Calculated properties

| crystal | space group | system | functional | remark | result |
|---|---|---|---|---|---|
| GaAl4As5 | I-4m2 | -1% uniaxial strain along [110] | r²SCAN | - | volume 22.8 Å³/atom |
| Fe2WCSn | P4/mmm | - | HSE | - | density of states within about 0.2 eV of the Fermi level 0.309 states/eV per atom; spin polarisation near the Fermi level -78.03 %; largest spin moment on one atom 2.441 μB |
| L12-ordered Fe3Pt | - | - | LDA | doubtful: the cells may differ in a second way, such as a distortion that only some of them made, so their differences needn't come from the stated change | density of states within about 0.2 eV of the Fermi level 1.306 states/eV per atom |
| Cd1 Ga1 N3 Si1 | Cc, no. 9 | using the ZnGaSiN3 cell parameters | DD-r²SCANH | - | onset of strong absorption (10 per μm) 5.426 eV; reflectance at 589 nm 12.98 %; refractive index at 589 nm 2.127; extinction coefficient at 589 nm 0.000; refractive index at 193 nm 2.662; extinction coefficient at 193 nm 0.354 |